[HSE06] 4H-SiC (space group P63mc), Al on Si's site next to B on C's site, 4H polytype, charge -1, spin 1/2, on the hexagonal site of Si and the quasi-cubic site of C, about Cs symmetry, nucleus: C with 3 Si at 1.85 to 1.86 Å and 1 Al at 1.96 Å, 3.27 Å from the atom with the most spin, mean of 2 alike: smallest-magnitude principal component of the carbon-13 HFC tensor = 6.58 MHz, A(¹³C) principal value (second largest in magnitude) = 6.72 MHz, A(¹³C) principal value (largest in magnitude) = 20.9 MHz, core polarisation term of the ¹³C isotropic HFCC = -4.88 MHz